crystal, system, method, remark, shortest pseudocubic lattice parameter [Å], middle pseudocubic lattice parameter [Å], maximum pseudocubic lattice parameter [Å]
"Pca2₁ HfO2 with 6.25% La on cation sites, compensated by vacancies on 1.56% of O sites", "coherent with the (111) plane of the polar phase at -1% biaxial strain, in its own most stable orientation, one SQS supercell (Hf30La2O63)", GGA-PBEsol, not checked against measurements, 5.027, 5.080, 5.233
Ce-doped orthorhombic Pbcn HfO2 with 6.25% of cation sites doped, "coherent with the (001) plane of the polar phase at +1% biaxial strain, in its own most stable orientation, one SQS supercell (Hf30Ce2O64)", GGA-PBEsol, not checked against measurements, 5.096, 5.300, 5.574